Relaxed structures from a DFT study of these cases:
- a 2-atom Au cluster on α-cristobalite SiO2(101) with 2.4 OSiMe3 and 2.4 OH per nm²
- a single Au adatom on α-cristobalite SiO2(101) with 2.4 OSiMe3 and 2.4 OH per nm²
- a 3-atom Au cluster on α-cristobalite SiO2(101) with 2.4 OSiMe3 and 2.4 OH per nm²
- a 4-atom Au cluster on α-cristobalite SiO2(101) with 2.4 OSiMe3 and 2.4 OH per nm²
- a 5-atom Au cluster on α-cristobalite SiO2(101) with 2.4 OSiMe3 and 2.4 OH per nm²
- a 6-atom Au cluster on α-cristobalite SiO2(101) with 2.4 OSiMe3 and 2.4 OH per nm²

They can include metastable forms and reference structures, such as a clean host or a free molecule. Learned potentials proposed many of the starting structures, and made any amorphous part.

A slab (Au3C12H48O64Si36, net moment 1 μB), relaxed in r2SCAN+rVV10 with the first 40 atoms held:
163
Lattice="12.8567 0 0 -2.0524 12.6918 0 0 0 30.6" pbc="T T F"
H 7.08 2.814 2
H 3.353 5.987 2
H -0.375 9.16 2
H 8.755 12.333 2
H 1.73 0.184 2.474
H 10.859 3.357 2.474
H 7.132 6.53 2.474
H 3.405 9.703 2.474
O 5.86 1.102 3.332
O 2.133 4.275 3.332
O 11.262 7.448 3.332
O 7.535 10.621 3.332
Si 6.589 2.542 3.355
Si 2.862 5.715 3.355
Si -0.866 8.888 3.355
Si 8.264 12.061 3.355
Si 2.254 0.294 3.843
O 9.266 0.518 3.774
Si 11.383 3.467 3.843
O 5.539 3.691 3.774
Si 7.656 6.64 3.843
O 1.812 6.864 3.774
Si 3.929 9.813 3.843
O 10.942 10.037 3.774
O 0 2.816 3.898
O 9.129 5.989 3.898
O 5.402 9.162 3.898
O 1.675 12.335 3.898
Si 5.232 0.017 4.345
O 2.383 1.84 4.29
Si 1.505 3.19 4.345
O 11.512 5.013 4.29
Si 10.634 6.363 4.345
O 7.785 8.186 4.29
Si 6.907 9.536 4.345
O 4.058 11.358 4.29
O 7.806 2.577 4.414
O 4.078 5.75 4.414
O 0.351 8.923 4.414
O 9.48 12.096 4.414
Si 9.102 1.724 4.833
Si 5.377 4.893 4.846
Si 1.647 8.066 4.839
O 10.411 2.67 4.867
O 6.682 5.846 4.866
O 2.957 9.011 4.867
Si 10.783 11.235 4.862
O -0.775 12.194 4.864
O 5.251 0.65 5.829
O 1.564 3.806 5.839
O 10.669 6.997 5.834
O 6.918 10.154 5.848
O 8.86 1.136 6.309
O 5.182 4.304 6.335
O 1.407 7.461 6.313
O 10.639 10.642 6.363
O 0.456 1.896 7.242
O 9.544 5.093 7.211
O 2.102 11.426 7.222
Si 4.799 0.217 7.32
Si 1.104 3.373 7.321
Si 10.203 6.567 7.317
O 5.795 8.263 7.255
Si 6.459 9.736 7.341
O 11.064 0.593 7.645
O 3.586 6.888 7.694
Si 9.572 1.185 7.751
O 7.336 3.772 7.796
Si 5.83 4.35 7.813
O -0.014 4.42 7.844
Si 2.101 7.517 7.767
O 3.705 1.264 7.879
O 9.107 7.602 7.888
Si -1.627 10.702 7.876
O 5.368 10.765 7.947
O -0.116 10.135 7.959
O 6.089 0.289 8.284
Si 12.519 0.921 8.268
O 9.676 2.7 8.323
Si 8.847 4.085 8.272
O 11.469 6.591 8.322
Si 5.053 7.243 8.271
O 2.218 9.03 8.314
O 7.718 9.768 8.349
Si 1.429 10.451 8.334
O 2.339 3.438 8.355
O 5.901 5.87 8.382
O -1.594 12.223 8.421
O 8.697 0.28 8.743
O 4.932 3.444 8.789
Si -0.123 5.71 8.804
O 1.206 6.63 8.777
O 10.305 9.77 8.82
Si 5.276 12.115 8.843
Si 3.591 2.539 8.861
Si 8.956 8.88 8.878
O 12.416 1.611 9.735
O 1.69 11.174 9.746
H 11.954 2.453 9.807
O 8.931 4.707 9.771
O 4.992 7.864 9.771
H 4.593 8.733 9.879
H 8.368 5.462 9.97
O -0.33 5.206 10.323
O 3.364 2.078 10.384
O 8.688 8.35 10.37
O 5.079 11.778 10.401
H 7.453 2.192 10.457
H 1.051 11.222 10.48
H -0.31 8.141 10.67
H 10.786 7.759 10.839
H 5.778 1.835 10.879
H 3.458 5.135 10.958
H 6.592 6.154 10.969
C 6.803 1.805 11.248
H 6.394 9.997 11.154
H 9.7 0.631 11.332
C -1.1 7.73 11.323
H 0.737 3.491 11.409
H 4.955 4.368 11.481
Si 7.337 0.084 11.724
C 3.902 4.506 11.735
Au -0.884 10.066 11.731
Si 3.085 2.835 11.833
Si -0.505 6.004 11.76
C 7.202 6.379 11.848
Si 7.883 8.114 11.805
Au 10.263 12.083 11.789
H 0.837 1.858 12.043
H 7.964 5.608 11.975
H 1.826 6.769 11.97
C 6.505 9.34 12.016
H 6.891 2.495 12.093
C 1.255 2.869 12.139
C 9.145 0.203 12.173
H 10.175 4.967 12.211
H 5.552 8.829 12.167
H -1.143 8.195 12.342
Au 0.055 12.342 12.349
H 7.556 11.938 12.421
C 1.101 6.3 12.641
H 3.853 5.056 12.677
H 6.531 6.301 12.709
H 3.212 11.927 12.745
C 11.118 5.045 12.755
H 11.489 4.03 12.915
H 6.692 9.967 12.889
H 9.283 0.869 13.03
H 1.027 3.226 13.146
H 1.551 5.399 13.05
C 4.252 12.023 13.072
H 4.936 1.787 13.155
C 3.855 1.881 13.24
C 9.058 8.325 13.235
H 9.565 9.295 13.197
H 9.807 7.535 13.301
H 4.614 11.022 13.313
H 3.478 0.838 13.37
H 0.926 6.995 13.468
H 10.928 5.491 13.733
H 4.268 12.616 13.989
H 3.617 2.391 14.178
H 8.471 8.295 14.158

A slab (Au3C12H48O64Si36, net moment 1 μB), relaxed in r2SCAN+rVV10 with the first 40 atoms held:
163
Lattice="12.8567 0 0 -2.0524 12.6918 0 0 0 30.6" pbc="T T F"
H 7.08 2.814 2
H 3.353 5.987 2
H -0.375 9.16 2
H 8.755 12.333 2
H 1.73 0.184 2.474
H 10.859 3.357 2.474
H 7.132 6.53 2.474
H 3.405 9.703 2.474
O 5.86 1.102 3.332
O 2.133 4.275 3.332
O 11.262 7.448 3.332
O 7.535 10.621 3.332
Si 6.589 2.542 3.355
Si 2.862 5.715 3.355
Si -0.866 8.888 3.355
Si 8.264 12.061 3.355
Si 2.254 0.294 3.843
O 9.266 0.518 3.774
Si 11.383 3.467 3.843
O 5.539 3.691 3.774
Si 7.656 6.64 3.843
O 1.812 6.864 3.774
Si 3.929 9.813 3.843
O 10.942 10.037 3.774
O 0 2.816 3.898
O 9.129 5.989 3.898
O 5.402 9.162 3.898
O 1.675 12.335 3.898
Si 5.232 0.017 4.345
O 2.383 1.84 4.29
Si 1.505 3.19 4.345
O 11.512 5.013 4.29
Si 10.634 6.363 4.345
O 7.785 8.186 4.29
Si 6.907 9.536 4.345
O 4.058 11.358 4.29
O 7.806 2.577 4.414
O 4.078 5.75 4.414
O 0.351 8.923 4.414
O 9.48 12.096 4.414
Si 9.101 1.723 4.832
Si 5.377 4.893 4.843
Si 1.648 8.067 4.84
O 10.411 2.669 4.867
O 6.682 5.846 4.866
O 2.957 9.013 4.866
Si 10.78 11.234 4.86
O -0.775 12.192 4.864
O 5.269 0.623 5.839
O 1.543 3.802 5.848
O 10.673 7 5.833
O 6.929 10.165 5.841
O 8.851 1.132 6.306
O 5.185 4.299 6.33
O 1.421 7.472 6.32
O 10.62 10.642 6.358
O 9.638 5.048 7.209
O 5.868 8.227 7.224
Si 4.855 0.183 7.338
O 0.535 1.854 7.269
Si 1.151 3.346 7.348
Si 10.268 6.534 7.324
Si 6.503 9.71 7.331
O 2.161 11.391 7.279
O 11.1 0.592 7.56
Si 9.6 1.152 7.729
O 7.389 3.776 7.718
O 3.635 6.917 7.65
Si 5.878 4.335 7.787
Si 2.135 7.502 7.765
O 3.762 1.23 7.891
O 9.156 7.529 7.943
O -0.101 10.12 7.876
Si -1.615 10.676 7.859
O 0.025 4.336 7.961
O 5.401 10.707 7.968
Si 12.534 0.888 8.246
Si 8.889 4.056 8.248
Si 5.103 7.228 8.242
O 6.159 0.259 8.284
O 9.69 2.655 8.336
O 2.427 3.42 8.333
O 11.559 6.566 8.29
O 7.778 9.736 8.316
O 5.936 5.849 8.372
O 2.202 8.998 8.374
Si 1.419 10.424 8.352
O -1.603 12.184 8.443
O 8.771 0.207 8.725
O 5.02 3.406 8.776
O 1.299 6.545 8.753
O 10.344 9.731 8.816
Si 5.334 12.068 8.849
Si 3.67 2.518 8.854
Si -0.064 5.685 8.851
Si 8.998 8.844 8.879
O 12.351 1.571 9.713
H 11.867 2.403 9.747
O 8.932 4.678 9.747
O 5.049 7.855 9.741
H 4.626 8.714 9.848
O 1.556 11.183 9.762
H 8.427 5.482 9.903
O 3.459 2.068 10.38
O -0.281 5.307 10.402
H 0.041 8.303 10.398
O 8.694 8.371 10.385
O 5.143 11.735 10.408
H 7.674 2.156 10.526
H 1.059 10.983 10.576
H 11.171 8.171 10.713
H 5.975 1.833 10.882
H 3.519 5.12 10.934
H 6.683 6.093 11.113
C -0.701 8.028 11.154
H 9.867 0.346 11.337
C 6.987 1.768 11.283
H 6.353 9.946 11.31
H 1.003 1.938 11.406
H 5.027 4.382 11.476
H 0.783 3.623 11.594
Si 7.449 0.02 11.742
C 3.97 4.51 11.721
Si -0.364 6.3 11.744
Si 3.198 2.821 11.829
Si 7.929 8.092 11.82
C 7.366 6.324 11.936
H 8.155 5.574 11.971
H 2.06 6.714 12.029
H -0.581 8.749 11.972
H 7.06 2.435 12.147
C 1.336 2.8 12.051
H 5.537 8.603 12.102
C 6.456 9.19 12.088
C 9.261 0.021 12.188
H 10.23 5.474 12.269
Au 0.483 0.36 12.362
H 7.588 11.74 12.504
H 3.905 5.066 12.658
C 1.249 6.359 12.668
C 11.173 5.545 12.813
H 10.21 8.315 12.841
Au 0.24 11.104 12.79
H 3.287 11.943 12.752
H 6.781 6.221 12.855
Au 10.408 10.749 12.874
H 9.448 0.723 13.007
H 6.54 9.709 13.045
H 1.03 2.713 13.098
H 11.466 4.528 13.089
H 1.543 5.402 13.099
C 4.328 12 13.084
H 3.552 0.812 13.217
C 3.926 1.842 13.222
H 5.014 1.81 13.185
C 9.181 8.487 13.165
H 4.645 10.986 13.333
H 1.142 7.077 13.486
H 8.988 9.554 13.476
H 11.007 6.105 13.735
H 4.357 12.596 13.998
H 9.038 7.931 14.095
H 3.633 2.294 14.174

A slab (Au3C12H48O64Si36, net moment 1 μB), relaxed in r2SCAN+rVV10 with the first 40 atoms held:
163
Lattice="12.8567 0 0 -2.0524 12.6918 0 0 0 30.6" pbc="T T F"
H 7.08 2.814 2
H 3.353 5.987 2
H -0.375 9.16 2
H 8.755 12.333 2
H 1.73 0.184 2.474
H 10.859 3.357 2.474
H 7.132 6.53 2.474
H 3.405 9.703 2.474
O 5.86 1.102 3.332
O 2.133 4.275 3.332
O 11.262 7.448 3.332
O 7.535 10.621 3.332
Si 6.589 2.542 3.355
Si 2.862 5.715 3.355
Si -0.866 8.888 3.355
Si 8.264 12.061 3.355
Si 2.254 0.294 3.843
O 9.266 0.518 3.774
Si 11.383 3.467 3.843
O 5.539 3.691 3.774
Si 7.656 6.64 3.843
O 1.812 6.864 3.774
Si 3.929 9.813 3.843
O 10.942 10.037 3.774
O 0 2.816 3.898
O 9.129 5.989 3.898
O 5.402 9.162 3.898
O 1.675 12.335 3.898
Si 5.232 0.017 4.345
O 2.383 1.84 4.29
Si 1.505 3.19 4.345
O 11.512 5.013 4.29
Si 10.634 6.363 4.345
O 7.785 8.186 4.29
Si 6.907 9.536 4.345
O 4.058 11.358 4.29
O 7.806 2.577 4.414
O 4.078 5.75 4.414
O 0.351 8.923 4.414
O 9.48 12.096 4.414
Si 9.105 1.725 4.832
Si 5.375 4.89 4.844
Si 1.65 8.065 4.848
O 10.413 2.672 4.867
O 6.681 5.844 4.867
O 2.955 9.019 4.866
Si 10.775 11.236 4.851
O -0.773 12.186 4.868
O 5.282 0.638 5.837
O 1.558 3.808 5.841
O 10.687 6.998 5.83
O 6.906 10.139 5.862
O 8.892 1.137 6.312
O 5.168 4.269 6.318
O 1.465 7.469 6.336
O 10.531 10.651 6.335
O 0.462 1.898 7.247
O 9.527 5.1 7.187
O 2.074 11.429 7.213
Si 4.793 0.206 7.311
Si 1.107 3.379 7.331
Si 10.206 6.565 7.307
O 5.805 8.263 7.3
Si 6.477 9.728 7.372
O 11.08 0.59 7.704
O 7.344 3.717 7.749
O -0.158 10.086 7.704
Si 9.597 1.21 7.757
O 3.695 1.259 7.846
Si 5.844 4.321 7.783
O 3.598 6.942 7.839
Si 2.102 7.541 7.821
Si -1.653 10.68 7.806
O -0.011 4.408 7.879
O 9.11 7.613 7.85
O 5.401 10.775 7.996
Si 8.836 4.092 8.25
O 6.042 0.245 8.337
Si 12.561 0.903 8.279
O 9.699 2.724 8.323
O 5.95 5.843 8.31
O 11.456 6.575 8.325
Si 5.108 7.228 8.339
Si 1.318 10.444 8.263
O 2.352 3.435 8.357
O 2.147 9.063 8.367
O 7.741 9.766 8.377
O -1.549 12.195 8.377
O 8.677 0.33 8.737
Si 3.603 2.529 8.847
O 4.948 3.426 8.779
Si -0.136 5.708 8.834
O 1.194 6.623 8.786
O 10.324 9.777 8.811
Si 8.989 8.865 8.874
Si 5.287 12.136 8.852
O 8.87 4.727 9.744
O 1.268 11.121 9.733
O 12.531 1.532 9.772
H 12.21 2.432 9.891
H 8.344 5.516 9.914
O 5.224 7.769 9.851
H 0.843 11.975 9.861
O 3.39 1.984 10.343
H 7.521 2.367 10.273
H 4.505 8.264 10.297
O -0.345 5.219 10.356
O 8.789 8.299 10.358
O 5.153 11.914 10.474
H -0.053 8.222 10.629
H 11.064 8.02 10.865
H 5.996 1.893 11.013
H 8.038 12.255 11.01
H 10.009 1.313 11.109
H 3.61 4.961 11.071
H 6.327 9.721 11.117
C 7.07 1.974 11.185
H 6.588 6.316 11.239
Au 3.742 10.336 11.242
C -0.819 7.868 11.328
H 0.841 3.374 11.55
Si 7.803 0.33 11.647
C 9.668 0.39 11.583
H 5.082 4.183 11.637
C 4.017 4.306 11.847
Si -0.47 6.099 11.765
H 1.967 6.314 11.844
Si 3.188 2.633 11.867
Si 8.097 8.183 11.864
H 7.239 2.714 11.973
C 7.313 6.502 12.034
Au 2.569 8.225 11.954
H 0.937 1.692 12.069
H 8.043 5.69 12.062
C 6.862 9.545 12.05
C 1.364 2.687 12.216
H -0.75 8.512 12.208
H 10.175 5.15 12.28
H 7.361 10.47 12.345
H 10.096 0.352 12.588
C 1.187 6.139 12.634
H 3.926 4.827 12.803
C 11.139 5.186 12.791
H 6.118 9.302 12.813
H 3.75 0.46 12.92
H 11.482 4.156 12.919
H 6.76 6.465 12.978
C 3.993 1.515 13.11
H 5.077 1.612 13.122
H 1.518 5.231 13.135
H 9.923 9.361 13.053
Au 1.774 10.517 13.093
H 1.168 2.986 13.249
C 9.372 8.428 13.196
H 10.092 7.617 13.275
C 5.17 12.455 13.314
H 1.17 6.941 13.385
H 4.092 12.286 13.368
H 5.665 11.535 13.627
H 10.996 5.617 13.784
H 7.477 0.541 14.042
H 3.63 1.751 14.114
H 8.846 8.501 14.153

A slab (Au3C12H48O64Si36, net moment 1 μB), relaxed in r2SCAN+rVV10 with the first 40 atoms held:
163
Lattice="12.8567 0 0 -2.0524 12.6918 0 0 0 30.6" pbc="T T F"
H 7.08 2.814 2
H 3.353 5.987 2
H -0.375 9.16 2
H 8.755 12.333 2
H 1.73 0.184 2.474
H 10.859 3.357 2.474
H 7.132 6.53 2.474
H 3.405 9.703 2.474
O 5.86 1.102 3.332
O 2.133 4.275 3.332
O 11.262 7.448 3.332
O 7.535 10.621 3.332
Si 6.589 2.542 3.355
Si 2.862 5.715 3.355
Si -0.866 8.888 3.355
Si 8.264 12.061 3.355
Si 2.254 0.294 3.843
O 9.266 0.518 3.774
Si 11.383 3.467 3.843
O 5.539 3.691 3.774
Si 7.656 6.64 3.843
O 1.812 6.864 3.774
Si 3.929 9.813 3.843
O 10.942 10.037 3.774
O 0 2.816 3.898
O 9.129 5.989 3.898
O 5.402 9.162 3.898
O 1.675 12.335 3.898
Si 5.232 0.017 4.345
O 2.383 1.84 4.29
Si 1.505 3.19 4.345
O 11.512 5.013 4.29
Si 10.634 6.363 4.345
O 7.785 8.186 4.29
Si 6.907 9.536 4.345
O 4.058 11.358 4.29
O 7.806 2.577 4.414
O 4.078 5.75 4.414
O 0.351 8.923 4.414
O 9.48 12.096 4.414
Si 9.105 1.725 4.831
Si 5.375 4.89 4.846
Si 1.65 8.066 4.848
O 10.412 2.672 4.867
O 6.68 5.843 4.867
O 2.955 9.019 4.865
Si 10.775 11.236 4.852
O -0.772 12.186 4.867
O 5.297 0.626 5.84
O 1.553 3.817 5.834
O 10.688 7.003 5.827
O 6.904 10.14 5.864
O 8.888 1.135 6.31
O 5.164 4.265 6.319
O 1.464 7.476 6.338
O 10.531 10.662 6.341
O 0.417 1.922 7.235
O 9.459 5.137 7.163
O 2.022 11.468 7.238
Si 4.766 0.234 7.31
Si 1.067 3.402 7.313
Si 10.167 6.588 7.295
O 5.741 8.309 7.306
Si 6.446 9.758 7.374
O 11.048 0.596 7.743
Si 9.573 1.238 7.761
O 3.681 1.332 7.776
O 7.311 3.72 7.792
Si 5.819 4.341 7.794
O -0.054 4.445 7.827
Si 2.075 7.559 7.833
O 9.085 7.663 7.81
O -0.185 10.102 7.755
Si -1.678 10.704 7.823
O 3.568 6.95 7.879
O 5.389 10.839 7.977
Si 8.813 4.118 8.244
Si 12.536 0.931 8.286
O 9.696 2.763 8.288
O 5.94 5.874 8.282
O 11.396 6.582 8.339
Si 5.086 7.25 8.348
Si 1.296 10.467 8.293
O 5.984 0.269 8.376
O 2.3 3.471 8.352
O 2.126 9.084 8.369
O 7.695 9.778 8.401
O -1.572 12.225 8.383
O 8.621 0.404 8.752
Si 3.559 2.566 8.817
O 4.895 3.482 8.802
Si -0.18 5.72 8.814
O 1.139 6.652 8.782
O 10.28 9.815 8.824
Si 8.959 8.881 8.872
Si 5.252 12.179 8.864
O 8.893 4.754 9.734
O 12.526 1.585 9.77
O 1.263 11.135 9.771
H 12.249 2.501 9.874
H 8.357 5.528 9.933
O 5.234 7.761 9.867
H 0.902 12.022 9.877
O 3.316 1.954 10.276
O -0.37 5.184 10.324
H 4.541 8.299 10.308
O 8.777 8.274 10.343
H 7.938 2.464 10.544
O 5.149 11.934 10.487
H -0.035 8.204 10.673
H 11.087 7.974 10.924
H 8.055 11.958 10.859
H 10.239 1.008 11.038
H 6.311 1.972 11.011
H 6.359 9.711 11.143
H 6.608 6.209 11.179
C 7.357 1.971 11.324
Au 3.756 10.333 11.261
C -0.788 7.821 11.371
C 9.817 0.108 11.49
H 3.837 4.71 11.524
Si 7.962 0.244 11.664
H 0.902 3.315 11.663
H 2.012 6.263 11.657
Si -0.414 6.042 11.751
Si 8.086 8.098 11.845
Si 3.169 2.341 11.886
Au 2.608 8.182 11.902
H 5.21 3.736 12.027
H 8.052 5.599 12.033
C 7.318 6.406 11.985
H 0.832 1.609 12.088
C 6.843 9.445 12.083
H 7.438 2.586 12.225
C 4.144 3.901 12.193
C 1.364 2.542 12.28
H -0.718 8.436 12.271
H 4.833 0.615 12.402
H 10.258 5.104 12.385
C 1.301 6.057 12.502
H 7.332 10.332 12.486
H 8.24 12.664 12.465
H 3.213 0.003 12.68
C 3.854 0.883 12.801
C 11.25 5.129 12.84
H 6.058 9.142 12.781
H 6.745 6.369 12.917
H 11.588 4.095 12.951
H 1.673 5.138 12.951
H 9.912 9.248 13.059
H 4.019 4.258 13.219
C 9.36 8.315 13.184
H 1.219 2.807 13.332
H 1.339 6.834 13.281
H 10.077 7.5 13.254
C 5.379 12.398 13.359
H 4.311 12.508 13.546
Au 2.356 10.235 13.585
H 5.644 11.367 13.585
H 11.168 5.563 13.838
H 3.963 1.063 13.872
H 7.961 0.351 14.071
H 8.829 8.373 14.139

A slab (Au3C12H48O64Si36, net moment 1 μB), relaxed in r2SCAN+rVV10 with the first 40 atoms held:
163
Lattice="12.8567 0 0 -2.0524 12.6918 0 0 0 30.6" pbc="T T F"
H 7.08 2.814 2
H 3.353 5.987 2
H -0.375 9.16 2
H 8.755 12.333 2
H 1.73 0.184 2.474
H 10.859 3.357 2.474
H 7.132 6.53 2.474
H 3.405 9.703 2.474
O 5.86 1.102 3.332
O 2.133 4.275 3.332
O 11.262 7.448 3.332
O 7.535 10.621 3.332
Si 6.589 2.542 3.355
Si 2.862 5.715 3.355
Si -0.866 8.888 3.355
Si 8.264 12.061 3.355
Si 2.254 0.294 3.843
O 9.266 0.518 3.774
Si 11.383 3.467 3.843
O 5.539 3.691 3.774
Si 7.656 6.64 3.843
O 1.812 6.864 3.774
Si 3.929 9.813 3.843
O 10.942 10.037 3.774
O 0 2.816 3.898
O 9.129 5.989 3.898
O 5.402 9.162 3.898
O 1.675 12.335 3.898
Si 5.232 0.017 4.345
O 2.383 1.84 4.29
Si 1.505 3.19 4.345
O 11.512 5.013 4.29
Si 10.634 6.363 4.345
O 7.785 8.186 4.29
Si 6.907 9.536 4.345
O 4.058 11.358 4.29
O 7.806 2.577 4.414
O 4.078 5.75 4.414
O 0.351 8.923 4.414
O 9.48 12.096 4.414
Si 9.106 1.718 4.844
Si 1.649 8.071 4.832
Si 10.775 11.235 4.843
O 10.408 2.676 4.866
Si 5.371 4.889 4.852
O 6.681 5.839 4.866
O 2.958 9.016 4.866
O -0.773 12.185 4.866
O 5.304 0.63 5.841
O 1.538 3.84 5.841
O 10.655 6.972 5.844
O 6.966 10.159 5.838
O 8.935 1.088 6.315
O 5.128 4.301 6.334
O 1.417 7.495 6.316
O 10.551 10.614 6.316
O 0.423 1.927 7.144
O 5.906 8.23 7.239
O 2.078 11.416 7.175
Si 4.822 0.184 7.316
Si 1.093 3.387 7.331
O 9.505 5.127 7.312
Si 10.193 6.584 7.344
Si 6.519 9.724 7.325
O 3.63 6.969 7.648
O 7.294 3.751 7.701
O -0.131 10.049 7.721
O 11.09 0.593 7.819
Si 9.579 1.171 7.795
Si 5.796 4.332 7.808
Si 2.139 7.555 7.752
Si -1.613 10.693 7.771
O 3.719 1.229 7.856
O 9.16 7.687 7.899
O 5.384 10.734 7.874
O 0.011 4.417 7.973
Si 12.618 0.925 8.229
Si 1.356 10.429 8.236
O -1.455 12.229 8.246
O 9.626 2.701 8.301
Si 8.762 4.068 8.294
O 11.484 6.609 8.32
Si 5.103 7.257 8.256
O 6.05 0.179 8.366
O 2.341 3.378 8.356
O 5.859 5.843 8.385
O 2.204 9.058 8.353
O 7.752 9.815 8.361
O 1.258 6.633 8.737
O 8.66 0.261 8.755
O 4.925 3.406 8.803
Si -0.099 5.776 8.829
O 10.334 9.886 8.832
Si 3.595 2.49 8.864
Si 9.009 8.95 8.898
Si 5.291 12.023 8.85
O -0.019 1.69 9.638
O 5.022 7.915 9.735
O 1.344 11.101 9.715
O 8.6 4.667 9.786
H 4.802 8.848 9.822
H 0.861 11.928 9.819
H -0.035 8.634 10.127
H 12.23 1.47 10.369
O 3.402 1.932 10.356
H 9.252 4.359 10.447
O 8.797 8.495 10.409
O 5.143 11.505 10.369
O -0.269 5.554 10.458
H 5.873 1.653 10.877
H 7.638 1.697 10.913
Au 9.002 11.974 10.863
H 11.353 8.303 11.033
H 1.052 3.493 11.071
Au 11.314 3.834 11.148
H 2.601 5.91 11.069
H 2.518 7.661 11.132
C -0.415 8.33 11.104
H -0.902 12.659 11.115
C 6.746 1.385 11.473
Si 0.296 6.696 11.616
C 2.161 6.748 11.613
Au 10.264 1.605 11.687
Si 2.669 1.814 11.837
H -0.137 9.116 11.811
H 6.351 9.573 11.816
H 2.467 11.486 11.794
Si 4.823 12.252 11.829
H 7.976 5.817 11.935
H 5.99 7.849 11.882
C 1.792 0.173 11.976
C 1.491 3.232 12.034
H 9.707 6.12 11.996
Si 8.42 8.238 11.997
H 0.424 12.026 12.111
C 6.63 8.63 12.291
H 6.726 1.978 12.39
H 2.002 4.109 12.434
C 8.741 6.45 12.389
H 3.554 10.313 12.525
C 3.313 11.38 12.472
H 2.554 6.73 12.633
H 7.186 11.957 12.602
H 0.678 2.97 12.718
H 9.48 10.384 12.651
H 1.135 0.197 12.852
C 9.493 9.353 13.041
H 4.487 2.913 13.099
H 10.536 9.033 13.073
C 6.195 12.001 13.074
H 4.639 1.158 13.241
C 3.928 1.979 13.197
H 11.418 6.116 13.312
C -0.35 6.161 13.273
H 6.436 8.716 13.363
H 8.739 6.276 13.468
H 3.02 11.699 13.474
H 0.042 5.189 13.574
H 6.073 11.085 13.654
H 8.257 0.151 13.773
H -0.022 6.895 14.017
H 9.118 9.393 14.067
H 3.395 2.012 14.152

A slab (Au3C12H48O64Si36, net moment 1 μB), relaxed in PBEsol with the first 40 atoms held:
163
Lattice="12.8567 0 0 -2.0524 12.6918 0 0 0 30.6" pbc="T T F"
H 7.08 2.814 2
H 3.353 5.987 2
H -0.375 9.16 2
H 8.755 12.333 2
H 1.73 0.184 2.474
H 10.859 3.357 2.474
H 7.132 6.53 2.474
H 3.405 9.703 2.474
O 5.86 1.102 3.332
O 2.133 4.275 3.332
O 11.262 7.448 3.332
O 7.535 10.621 3.332
Si 6.589 2.542 3.355
Si 2.862 5.715 3.355
Si -0.866 8.888 3.355
Si 8.264 12.061 3.355
Si 2.254 0.294 3.843
O 9.266 0.518 3.774
Si 11.383 3.467 3.843
O 5.539 3.691 3.774
Si 7.656 6.64 3.843
O 1.812 6.864 3.774
Si 3.929 9.813 3.843
O 10.942 10.037 3.774
O 0 2.816 3.898
O 9.129 5.989 3.898
O 5.402 9.162 3.898
O 1.675 12.335 3.898
Si 5.232 0.017 4.345
O 2.383 1.84 4.29
Si 1.505 3.19 4.345
O 11.512 5.013 4.29
Si 10.634 6.363 4.345
O 7.785 8.186 4.29
Si 6.907 9.536 4.345
O 4.058 11.358 4.29
O 7.806 2.577 4.414
O 4.078 5.75 4.414
O 0.351 8.923 4.414
O 9.48 12.096 4.414
Si 1.651 8.071 4.842
Si 9.106 1.715 4.859
O 10.414 2.673 4.883
Si 5.375 4.889 4.865
O 6.688 5.841 4.882
O 2.965 9.017 4.883
Si 10.777 11.235 4.855
O -0.768 12.189 4.883
O 5.314 0.647 5.845
O 6.979 10.165 5.843
O 1.52 3.795 5.872
O 10.675 6.954 5.859
O 8.915 1.089 6.341
O 1.41 7.501 6.335
O 10.543 10.627 6.338
O 5.137 4.316 6.363
O 2.056 11.438 7.143
O 5.943 8.213 7.244
Si 4.822 0.195 7.323
O 0.383 1.941 7.308
Si 6.543 9.718 7.337
Si 1.093 3.394 7.393
O 9.579 5.092 7.372
Si 10.224 6.573 7.371
O 3.646 6.99 7.641
O 7.318 3.787 7.739
O -0.13 10.052 7.725
Si 9.55 1.152 7.835
Si 5.809 4.353 7.845
Si 2.16 7.596 7.763
Si -1.62 10.689 7.803
O 11.05 0.534 7.859
O 3.72 1.242 7.883
O 9.146 7.658 7.893
O 5.385 10.713 7.887
O 0.044 4.471 8.03
Si 1.355 10.46 8.233
Si 12.552 0.9 8.348
Si 5.111 7.281 8.285
O -1.479 12.218 8.331
O 6.037 0.161 8.395
O 9.624 2.675 8.37
O 2.358 3.399 8.409
Si 8.787 4.068 8.365
O 11.509 6.661 8.368
O 2.242 9.107 8.357
O 7.774 9.819 8.383
O 5.85 5.856 8.457
O 8.636 0.248 8.817
O 4.954 3.408 8.847
O 1.298 6.703 8.798
Si 3.614 2.498 8.909
Si -0.061 5.838 8.885
Si 9.02 8.919 8.91
O 10.364 9.831 8.857
Si 5.273 11.991 8.887
O 1.344 11.145 9.713
O -0.206 1.586 9.813
O 5.005 7.975 9.753
H 4.846 8.936 9.792
H 0.836 11.972 9.797
O 8.614 4.659 9.865
O 3.426 1.941 10.41
O 8.795 8.427 10.414
H 0.248 8.804 10.41
O 5.104 11.425 10.396
H 12.004 1.351 10.525
H 9.36 4.433 10.49
O -0.19 5.638 10.53
H 6.024 1.631 10.976
H 2.748 7.5 11.121
H 7.792 1.567 11.232
H 0.984 3.41 11.152
H 2.697 5.733 11.205
H -1.289 8.395 11.203
H -0.913 12.687 11.166
Au 11.354 4.056 11.252
C -0.195 8.399 11.331
C 6.808 1.266 11.657
Si 0.465 6.712 11.73
C 2.328 6.653 11.683
H 2.4 11.37 11.731
H 6.108 7.547 11.813
Si 2.69 1.796 11.899
Si 4.773 12.109 11.896
C 1.838 0.139 12.009
Au 10.154 2.005 12.023
Si 8.471 8.204 12.018
H 6.24 9.304 12.018
C 1.458 3.167 12.116
H 9.999 6.224 12.066
H 0.06 9.102 12.142
H 0.473 11.974 12.064
H 8.29 5.762 12.161
C 6.651 8.34 12.348
H 9.156 10.512 12.434
Au 9.329 12.504 12.423
H 1.935 4.07 12.523
C 9.028 6.499 12.515
C 3.212 11.271 12.467
H 6.702 1.793 12.618
H 3.433 10.195 12.569
H 2.735 6.687 12.707
H 0.658 2.849 12.808
H 7.111 11.925 12.768
H 1.226 0.133 12.931
H 10.503 9.406 12.925
C 9.412 9.534 12.954
H 4.525 2.891 13.172
C 6.087 11.739 13.164
H 4.644 1.116 13.314
C 3.944 1.96 13.267
C -0.16 6.135 13.386
H 6.464 8.228 13.429
H 11.601 6.18 13.472
H 2.872 11.632 13.451
H 0.161 5.109 13.622
H 9.114 6.404 13.61
H 6.049 10.716 13.563
H 9.084 9.621 14.001
H 5.945 12.436 14.008
H 3.397 2.002 14.224
H 0.267 6.806 14.153
